{"compound": "non-crystalline In–Ga–Zn oxide with [In]:[Ga]:[Zn] = 2:3:1", "system": "Ga atom (bonded to 6 O at 1.90 to 2.12 Å), undefected host, quenched structure no. 2", "method": "r2SCAN with semicore states", "remark": "such values missed their lab check; a learned potential made the glass", "⁷¹Ga quadrupole coupling constant (C_Q) [MHz]": 10.7}
{"compound": "a-Ga-Zn-O (cation ratio Ga:Zn = 1:2)", "system": "Ga atom (bonded to 5 O at 1.92 to 2.17 Å), undefected host, quenched structure no. 2", "method": "LAK on r2SCAN geometries", "remark": "such values missed their lab check; a learned potential made the glass", "⁷¹Ga quadrupole coupling constant (C_Q) [MHz]": -10.0}
{"compound": "non-crystalline In–Ga–Zn oxide with [In]:[Ga]:[Zn] = 1:3:6", "system": "Ga atom (with a share of the trapped electrons; neighbours O at 1.85, 1.90 and 1.91 Å; nearest metal Ga at 2.37 Å; 4.1 Å from the defect) at an O vacancy holding one H (charge -1; as H on metal; the missing O was bonded to 1 Ga and 3 Zn; nearest metals Ga at 1.8 Å, Zn at 1.9 Å, Zn at 2.2 Å, Zn at 2.6 Å and Zn at 3.3 Å)", "method": "LAK on r2SCAN geometries", "remark": "such values missed their lab check; a learned potential made the glass; metals trap two of the electrons, and in HSE06 such forms are almost never as stable as charge +1", "⁷¹Ga quadrupole coupling constant (C_Q) [MHz]": -24.3, "asymmetry parameter of the nuclear quadrupole interaction": 0.48}
{"compound": "non-crystalline In–Ga–Zn oxide with [In]:[Ga]:[Zn] = 2:2:1", "system": "Ga atom (bonded to 4 O; 3.43 Å from the defect) at interstitial H (charge -1; as a hydroxyl; nearest metals Ga at 2.7 Å, In at 2.7 Å, In at 2.8 Å, In at 2.9 Å and In at 3.1 Å)", "method": "LAK on r2SCAN geometries", "remark": "such values missed their lab check; a learned potential made the glass; metals trap two of the electrons, and in HSE06 such forms are almost never as stable as charge +1", "⁷¹Ga quadrupole coupling constant (C_Q) [MHz]": -14.1}
{"compound": "amorphous InGaZnO4", "system": "Ga atom (bonded to 4 O; 3.51 Å from the defect) at an O vacancy (charge +2; the missing O was bonded to 1 Ga and 2 Zn; nearest metals Zn at 2.6 Å, Zn at 2.8 Å, Zn at 2.9 Å, Ga at 2.9 Å and Ga at 3.5 Å)", "method": "HSE06 on r2SCAN geometries", "remark": "such values missed their lab check; a learned potential made the glass; the sign means little, as η is near 1", "⁷¹Ga quadrupole coupling constant (C_Q) [MHz]": -23.2}
{"compound": "non-crystalline In–Ga–Zn oxide with [In]:[Ga]:[Zn] = 4:2:3", "system": "Ga atom (bonded to 5 O at 1.89 to 2.01 Å), undefected host, quenched structure no. 4", "method": "r2SCAN", "remark": "such values missed their lab check; a learned potential made the glass", "⁷¹Ga quadrupole coupling constant (C_Q) [MHz]": 13.2, "asymmetry parameter of the nuclear quadrupole interaction": 0.74}
{"compound": "amorphous In-Ga-Zn oxide (In:Ga:Zn = 2:1:1)", "system": "Ga atom (bonded to 4 O; 2.93 Å from the defect) at interstitial H (charge -1; as H on metal; nearest metals Ga at 1.6 Å, In at 2.1 Å, Ga at 2.9 Å, Ga at 3.3 Å and Ga at 3.7 Å)", "method": "r2SCAN", "remark": "such values missed their lab check; a learned potential made the glass; usually not the lowest form at this charge; includes a lasting rearrangement of the glass", "⁷¹Ga quadrupole coupling constant (C_Q) [MHz]": -25.4, "asymmetry parameter of the nuclear quadrupole interaction": 0.57}
{"compound": "non-crystalline In–Ga–Zn oxide with [In]:[Ga]:[Zn] = 1:4:1", "system": "Ga atom (bonded to 6 O; 3.44 Å from the defect) at interstitial H (charge +1; as a hydroxyl; nearest metals In at 2.4 Å, Ga at 2.5 Å, Ga at 2.6 Å, Ga at 2.8 Å and Ga at 3.0 Å)", "method": "HSE06 on r2SCAN geometries", "remark": "such values missed their lab check; a learned potential made the glass; the sign means little, as η is near 1", "⁷¹Ga quadrupole coupling constant (C_Q) [MHz]": 12.3}
{"compound": "non-crystalline In–Ga–Zn oxide with [In]:[Ga]:[Zn] = 1:1:2", "system": "Ga atom (bonded to 4 O at 1.82 to 1.87 Å), undefected host, quenched structure no. 5", "method": "HSE06 on r2SCAN geometries", "remark": "such values missed their lab check; a learned potential made the glass; the sign means little, as η is near 1", "⁷¹Ga quadrupole coupling constant (C_Q) [MHz]": -8.1}
{"compound": "a-In-Ga-O (cation ratio In:Ga = 1:2)", "system": "Ga atom (bonded to 5 O; to 4 O without the defect; 3.82 Å from the defect) at interstitial H (charge -1; as a hydroxyl; nearest metals Ga at 2.4 Å, In at 2.5 Å, In at 2.8 Å, Ga at 2.9 Å and Ga at 3.0 Å)", "method": "HSE06 on r2SCAN geometries", "remark": "such values missed their lab check; a learned potential made the glass; it may ionize in a larger cell; metals trap two of the electrons, and in HSE06 such forms are almost never as stable as charge +1", "⁷¹Ga quadrupole coupling constant (C_Q) [MHz]": -26.0}
{"compound": "a-Ga-Zn-O (cation ratio Ga:Zn = 1:1)", "system": "Ga atom (bonded to 4 O at 1.83 to 1.86 Å), undefected host, quenched structure no. 1", "method": "r2SCAN", "remark": "such values missed their lab check; a learned potential made the glass", "⁷¹Ga quadrupole coupling constant (C_Q) [MHz]": 10.8, "asymmetry parameter of the nuclear quadrupole interaction": 0.71}
{"compound": "amorphous Ga-Zn oxide (Ga:Zn = 2:1)", "system": "Ga atom (bonded to 4 O at 1.86 to 1.89 Å), defect-free, quenched sample 1", "method": "HSE06 on r2SCAN geometries", "remark": "such values missed their lab check; a learned potential made the glass", "⁷¹Ga quadrupole coupling constant (C_Q) [MHz]": -13.7}